crystal; space group; method; volume per atom [Å³ per atom]
ZrVSi2; R-3m; PBE; 16.8